First-principles data

Compound & Symmetry & Functional & Result \\
\hline
BaSr$_{7}$Co$_{2}$Fe$_{6}$O$_{24}$ & Amm2 & r2SCAN+U & Ba 5p PDOS per atom integrated over occupied states 5.9; DOS-weighted average of E − E$_{F}$ over occupied Ba 5p states -10.14 eV; Co 3d PDOS per atom integrated over occupied states 6.7; DOS-weighted average of E − E$_{F}$ over occupied Co 3d states -5.25 eV; Fe 3d PDOS per atom integrated over occupied states 5.6; DOS-weighted average of E − E$_{F}$ over occupied Fe 3d states -5.92 eV \\
Cr$_{5}$NiIr$_{6}$ & Immm & DFT-r2SCAN & Cr 3d PDOS per atom integrated over occupied states 5.0; DOS-weighted average of E − E$_{F}$ over occupied Cr 3d states -2.12 eV; Ni 3d PDOS per atom integrated over occupied states 8.7; DOS-weighted average of E − E$_{F}$ over occupied Ni 3d states -2.22 eV; Ir 5d PDOS per atom integrated over occupied states 7.9; DOS-weighted average of E − E$_{F}$ over occupied Ir 5d states -3.35 eV \\
C15 YbIr$_{2}$ & - & DFT-r2SCAN & Yb 5d PDOS per atom integrated over occupied states 2.1; DOS-weighted average of E − E$_{F}$ over occupied Yb 5d states -3.25 eV; Yb 4f PDOS per atom integrated over occupied states 13.5; DOS-weighted average of E − E$_{F}$ over occupied Yb 4f states -0.87 eV; Ir 5d PDOS per atom integrated over occupied states 7.9; DOS-weighted average of E − E$_{F}$ over occupied Ir 5d states -2.98 eV \\
Cd$_{4}$Al$_{6}$PoO$_{12}$ & I-43m & DFT-r2SCAN & Cd 4d PDOS per atom integrated over occupied states 9.9; occupied Cd 4d band center relative to the valence band maximum -6.59 eV; Al 3p PDOS per atom integrated over occupied states 0.7; occupied Al 3p band center relative to the valence band maximum -3.31 eV; Po 6p PDOS per atom integrated over occupied states 4.9; occupied Po 6p band center relative to the valence band maximum -0.36 eV \\
Rh2HfGa & I4/mmm & DFT-r2SCAN & Rh 4d PDOS per atom integrated over occupied states 8.3; DOS-weighted average of E − E$_{F}$ over occupied Rh 4d states -3.12 eV; Hf 5d PDOS per atom integrated over occupied states 2.9; DOS-weighted average of E − E$_{F}$ over occupied Hf 5d states -3.41 eV; Ga 4s PDOS per atom integrated over occupied states 1.1; DOS-weighted average of E − E$_{F}$ over occupied Ga 4s states -7.49 eV \\
CaLaZnSi$_{3}$ & Fmmm & DFT-r2SCAN & La 5d PDOS per atom integrated over occupied states 2.5; DOS-weighted average of E − E$_{F}$ over occupied La 5d states -2.47 eV; La 4f PDOS per atom integrated over occupied states 0.2; DOS-weighted average of E − E$_{F}$ over occupied La 4f states -2.07 eV; Zn 3d PDOS per atom integrated over occupied states 9.9; DOS-weighted average of E − E$_{F}$ over occupied Zn 3d states -8.18 eV \\
inverse perovskite Sc$_{3}$InN & - & DFT-r2SCAN & Sc 3d PDOS per atom integrated over occupied states 1.7; DOS-weighted average of E − E$_{F}$ over occupied Sc 3d states -2.36 eV; In 5s PDOS per atom integrated over occupied states 1.2; DOS-weighted average of E − E$_{F}$ over occupied In 5s states -6.40 eV; In 5p PDOS per atom integrated over occupied states 2.9; DOS-weighted average of E − E$_{F}$ over occupied In 5p states -2.15 eV \\
Hf$_{2}$Ti$_{5}$In$_{5}$ & C2/m & DFT-r2SCAN & Hf 5d PDOS per atom integrated over occupied states 3.2; DOS-weighted average of E − E$_{F}$ over occupied Hf 5d states -1.72 eV; Ti 3d PDOS per atom integrated over occupied states 2.9; DOS-weighted average of E − E$_{F}$ over occupied Ti 3d states -1.16 eV; In 5s PDOS per atom integrated over occupied states 1.1; DOS-weighted average of E − E$_{F}$ over occupied In 5s states -6.10 eV \\
Ba4Pd4Ga & P42/n & DFT-r2SCAN & Ba 5p PDOS per atom integrated over occupied states 6.0; DOS-weighted average of E − E$_{F}$ over occupied Ba 5p states -14.07 eV; Pd 4d PDOS per atom integrated over occupied states 9.6; DOS-weighted average of E − E$_{F}$ over occupied Pd 4d states -2.79 eV; Ga 4s PDOS per atom integrated over occupied states 1.5; DOS-weighted average of E − E$_{F}$ over occupied Ga 4s states -6.18 eV \\
Nd2Ru3Ge5 & Ibam & DFT-r2SCAN & Ge 4p PDOS per atom integrated over occupied states 2.6; DOS-weighted average of E − E$_{F}$ over occupied Ge 4p states -3.49 eV \\
TiFeSi$_{2}$ & Pbam & DFT-r2SCAN & Ti 3d PDOS per atom integrated over occupied states 3.1; DOS-weighted average of E − E$_{F}$ over occupied Ti 3d states -2.26 eV; Fe 3d PDOS per atom integrated over occupied states 7.0; DOS-weighted average of E − E$_{F}$ over occupied Fe 3d states -2.58 eV; Si 3p PDOS per atom integrated over occupied states 2.9; DOS-weighted average of E − E$_{F}$ over occupied Si 3p states -4.34 eV \\
ordered MoTe$_{1.5}$Se$_{0.5}$ & Pm & r2SCAN+rVV10 & Se 4p PDOS per atom integrated over occupied states 4.2; DOS-weighted average of E − E$_{F}$ over occupied Se 4p states -3.89 eV \\
RbAuScTe$_{3}$ & P2$_{1}$/m & r2SCAN+rVV10 & Rb 4p PDOS per atom integrated over occupied states 6.0; DOS-weighted average of E − E$_{F}$ over occupied Rb 4p states -11.23 eV; Au 5d PDOS per atom integrated over occupied states 9.7; DOS-weighted average of E − E$_{F}$ over occupied Au 5d states -4.03 eV; Sc 3d PDOS per atom integrated over occupied states 1.7; DOS-weighted average of E − E$_{F}$ over occupied Sc 3d states -1.87 eV \\
BaPtAgIn & R3m & DFT-r2SCAN & Ba 5p PDOS per atom integrated over occupied states 6.0; DOS-weighted average of E − E$_{F}$ over occupied Ba 5p states -14.00 eV; Pt 5d PDOS per atom integrated over occupied states 9.3; DOS-weighted average of E − E$_{F}$ over occupied Pt 5d states -2.88 eV; Ag 4d PDOS per atom integrated over occupied states 9.8; DOS-weighted average of E − E$_{F}$ over occupied Ag 4d states -5.19 eV \\
Ca6InAl2 & Immm & DFT-r2SCAN & In 5s PDOS per atom integrated over occupied states 1.6; DOS-weighted average of E − E$_{F}$ over occupied In 5s states -4.94 eV; In 5p PDOS per atom integrated over occupied states 3.6; DOS-weighted average of E − E$_{F}$ over occupied In 5p states -0.99 eV; Al 3p PDOS per atom integrated over occupied states 3.2; DOS-weighted average of E − E$_{F}$ over occupied Al 3p states -1.32 eV \\
CaSnSe$_{2}$ & P4/nmm & r2SCAN+rVV10 & Sn 5s PDOS per atom integrated over occupied states 1.9; occupied Sn 5s band center relative to the valence band maximum -6.27 eV; Sn 5p PDOS per atom integrated over occupied states 1.7; Se 4p PDOS per atom integrated over occupied states 5.0; occupied Se 4p band center relative to the valence band maximum -3.35 eV \\
Sc6Ni2N & P21/c & DFT-r2SCAN & Sc 3d PDOS per atom integrated over occupied states 1.8; DOS-weighted average of E − E$_{F}$ over occupied Sc 3d states -1.58 eV; Ni 3d PDOS per atom integrated over occupied states 8.8; DOS-weighted average of E − E$_{F}$ over occupied Ni 3d states -2.12 eV; N 2p PDOS per atom integrated over occupied states 4.3; DOS-weighted average of E − E$_{F}$ over occupied N 2p states -4.26 eV \\
CsNdS2 & R-3m & r2SCAN+rVV10 & Cs 5p PDOS per atom integrated over occupied states 6.0; occupied Cs 5p band center relative to the valence band maximum -7.77 eV; Nd 5d PDOS per atom integrated over occupied states 1.8; S 3p PDOS per atom integrated over occupied states 4.9; occupied S 3p band center relative to the valence band maximum -1.18 eV \\
Yb$_{2}$ScTaO$_{6}$ & P2$_{1}$/c & DFT-r2SCAN & Ta 5d PDOS per atom integrated over occupied states 2.5; occupied Ta 5d band center relative to the valence band maximum -7.21 eV; O 2p PDOS per atom integrated over occupied states 4.9; occupied O 2p band center relative to the valence band maximum -5.99 eV \\
VMoRhPt & Pmmm & DFT-r2SCAN & V 3d PDOS per atom integrated over occupied states 3.8; DOS-weighted average of E − E$_{F}$ over occupied V 3d states -1.94 eV; Mo 4d PDOS per atom integrated over occupied states 5.2; DOS-weighted average of E − E$_{F}$ over occupied Mo 4d states -2.77 eV; Rh 4d PDOS per atom integrated over occupied states 8.2; DOS-weighted average of E − E$_{F}$ over occupied Rh 4d states -3.24 eV \\
Ac$_{2}$ZnPtO$_{6}$ & P2$_{1}$/c & DFT-r2SCAN & Zn 3d PDOS per atom integrated over occupied states 9.9; occupied Zn 3d band center relative to the valence band maximum -5.24 eV; Pt 5d PDOS per atom integrated over occupied states 7.6; occupied Pt 5d band center relative to the valence band maximum -3.53 eV; Ac 6d PDOS per atom integrated over occupied states 1.1; occupied Ac 6d band center relative to the valence band maximum -3.31 eV \\
FeCo$_{2}$Pt & I-4m2 & DFT-r2SCAN & Fe 3d PDOS per atom integrated over occupied states 6.6; DOS-weighted average of E − E$_{F}$ over occupied Fe 3d states -3.16 eV; Co 3d PDOS per atom integrated over occupied states 7.7; DOS-weighted average of E − E$_{F}$ over occupied Co 3d states -2.60 eV; Pt 5d PDOS per atom integrated over occupied states 9.1; DOS-weighted average of E − E$_{F}$ over occupied Pt 5d states -4.04 eV \\
C$_{18}$H$_{14}$F$_{2}$N$_{2}$Si & P-1 & r2SCAN+rVV10 & N 2p PDOS per atom integrated over occupied states 3.2; occupied N 2p band center relative to the valence band maximum -4.36 eV; H 1s PDOS per atom integrated over occupied states 0.7; occupied H 1s band center relative to the valence band maximum -5.35 eV; Si 3p PDOS per atom integrated over occupied states 1.2; occupied Si 3p band center relative to the valence band maximum -4.75 eV \\
Rh$_{2}$CdGa & P4/mmm & DFT-r2SCAN & Rh 4d PDOS per atom integrated over occupied states 8.6; DOS-weighted average of E − E$_{F}$ over occupied Rh 4d states -2.17 eV; Cd 4d PDOS per atom integrated over occupied states 9.9; DOS-weighted average of E − E$_{F}$ over occupied Cd 4d states -8.78 eV; Ga 4s PDOS per atom integrated over occupied states 1.1; DOS-weighted average of E − E$_{F}$ over occupied Ga 4s states -7.34 eV \\
Cs$_{6}$Dy$_{21}$S$_{34}$Cl & C2/m & r2SCAN+rVV10 & Cs 5p PDOS per atom integrated over occupied states 6.0; occupied Cs 5p band center relative to the valence band maximum -7.38 eV; Dy 5d PDOS per atom integrated over occupied states 1.8; S 3p PDOS per atom integrated over occupied states 4.8; occupied S 3p band center relative to the valence band maximum -1.71 eV; Cl 3p PDOS per atom integrated over occupied states 5.8 \\
CsAgIn$_{2}$Cl$_{8}$ & R-3 & r2SCAN+rVV10 & In 5p PDOS per atom integrated over occupied states 1.4; Cl 3p PDOS per atom integrated over occupied states 5.5; occupied Cl 3p band center relative to the valence band maximum -2.28 eV \\
CsBaUSe$_{4}$ & Cmcm & r2SCAN+rVV10 & Cs 5p PDOS per atom integrated over occupied states 6.0; occupied Cs 5p band center relative to the valence band maximum -7.65 eV; Ba 5p PDOS per atom integrated over occupied states 6.0; occupied Ba 5p band center relative to the valence band maximum -13.39 eV; U 6d PDOS per atom integrated over occupied states 2.8; U 5f PDOS per atom integrated over occupied states 2.9 \\
La2Pd3Al & P63/mmc & DFT-r2SCAN & Al 3p PDOS per atom integrated over occupied states 2.1; DOS-weighted average of E − E$_{F}$ over occupied Al 3p states -2.58 eV \\
Au3GeSb2 & I4/mmm & DFT-r2SCAN & Sb 5s PDOS per atom integrated over occupied states 1.8; DOS-weighted average of E − E$_{F}$ over occupied Sb 5s states -9.33 eV; Sb 5p PDOS per atom integrated over occupied states 3.4; DOS-weighted average of E − E$_{F}$ over occupied Sb 5p states -3.50 eV \\
C$_{10}$H$_{18}$Cl$_{4}$N$_{4}$O$_{2}$W & C2/c & r2SCAN+rVV10 & N 2p PDOS per atom integrated over occupied states 3.4; occupied N 2p band center relative to the valence band maximum -6.69 eV; H 1s PDOS per atom integrated over occupied states 0.6; occupied H 1s band center relative to the valence band maximum -6.81 eV; W 5d PDOS per atom integrated over occupied states 4.0; occupied W 5d band center relative to the valence band maximum -3.43 eV \\
Cs$_{3}$InAs$_{2}$ & Ibam & r2SCAN+rVV10 & Cs 5p PDOS per atom integrated over occupied states 5.9; occupied Cs 5p band center relative to the valence band maximum -9.62 eV; In 5s PDOS per atom integrated over occupied states 1.1; occupied In 5s band center relative to the valence band maximum -5.12 eV; In 5p PDOS per atom integrated over occupied states 1.8; As 4s PDOS per atom integrated over occupied states 1.7 \\
Sc3PdZn3Ge2 & P-62m & DFT-r2SCAN & Sc 3d PDOS per atom integrated over occupied states 2.0; DOS-weighted average of E − E$_{F}$ over occupied Sc 3d states -2.03 eV; Pd 4d PDOS per atom integrated over occupied states 9.4; DOS-weighted average of E − E$_{F}$ over occupied Pd 4d states -3.47 eV; Zn 3d PDOS per atom integrated over occupied states 10; DOS-weighted average of E − E$_{F}$ over occupied Zn 3d states -7.43 eV \\